Computed values

crystal & system & method & remark & result \\
\hline
Si(100)-(2×1):F with one F per dimer atom & etch step (*Si)2(*SiF)Si• + SF4(g) → (*Si)2(*SiF)SiF + SF3(g) (the dangling bond taking F from SF4), lateral cell size: 1.18 nm² & HSE06-D3(BJ)//r2SCAN+rVV10 & not checked against measurements & adsorption energy before reaction (negative if bound) -0.24 eV; reaction energy (from the separated reactants to the adsorbed products, before desorption) -1.69 eV \\
hydroxylated α-cristobalite SiO$_2$(101) (single silanols, 4.9 OH/nm²) & reaction O-InMe2* + H2O2 → O-InMe(OMe)* + H2O (oxidant's insertion; following O-H* + InMe3 → O-InMe2* + CH4; the grafted In is bonded to one O and one OH of the surface), computational cell spanning 1.63 nm^2 & RPBE//r2SCAN+rVV10 & not checked against measurements & adsorption energy before reaction (negative if bound) -0.33 eV; reaction energy (from the separated reactants to the separated products, at the best site found) -3.05 eV \\